r2SCAN predicts that AgTlO₂ (space group R-3m, #166) has a volume of 16.3 Å³ per atom.

PBEsol+DMFT predicts that HfFeCd₄ (space group F-43m, #216) (remark: not the ground state) has a largest lasting moment of a d shell in the paramagnet of 1.560 μB and a largest instantaneous moment of a d shell of 2.292 μB.